{"formula": "Ti5Al2CN2", "sg": "R-3m", "case": "N_C⁰ defect, 40-atom supercell, elemental reference states", "xc": "r²SCAN", "formation energy [eV]": -2.07}
{"formula": "K2MgCoH6", "sg": "P-3", "case": "neutral K vacancy, 30-atom cell, from the pure elements", "xc": "PBEsol", "formation energy [eV]": 0.53}
{"formula": "Ba2CuGeSi2", "sg": "Fmmm", "case": "V_Ba⁰ defect (next to 2 Cu, 2 Ge and 8 Si), 24-atom supercell, elemental reference states", "xc": "r2SCAN+SOC", "remark": "doubtful: it includes the strain energy of another functional's geometry", "formation energy [eV]": 3.49}
{"formula": "Y3AgIn3Ge2", "sg": "P31m", "case": "Ag_i⁰ defect, 27-atom supercell, elemental reference states", "xc": "HSE06", "remark": "doubtful: it includes the strain energy of another functional's geometry", "formation energy [eV]": 2.93}
{"formula": "Pb2CdS3", "sg": "P-3m1", "case": "V_Pb⁰ defect, 24-atom supercell, elemental reference states", "xc": "vdW-DF-cx", "remark": "doubtful: it includes the strain energy of another functional's geometry", "formation energy [eV]": 2.63}
{"formula": "Y2ZnGa3", "sg": "P3m1", "case": "neutral Y vacancy (site 1 of 2), 24-atom cell, from the pure elements", "xc": "r²SCAN", "formation energy [eV]": 2.62}
{"formula": "Hf2Ti4In3", "sg": "C2/m", "case": "Hf_Ti⁰ defect (next to 1 Hf, 6 In and 5 Ti), 27-atom supercell, elemental reference states", "xc": "MS-B86bl", "remark": "doubtful: it includes the strain energy of another functional's geometry", "formation energy [eV]": 0.00}
{"formula": "SrRhGa6", "sg": "P4/mmm", "case": "V_Sr⁰ defect, 32-atom supercell, elemental reference states", "xc": "PBEsol", "formation energy [eV]": 3.19}